Ag1 Ba1 Ge1 Li1 S4 (I-4, #82) / r2SCAN / mean Bader charge (Li): 0.89 e / mean Bader charge (Ag): 0.40 e / mean Bader charge (Ba): 1.52 e / mean Bader charge (Ge): 1.45 e / mean Bader charge (S): -1.07 e
LaSiF7 (P21/m) / r2SCAN / distance to the next valence band: 0.00 eV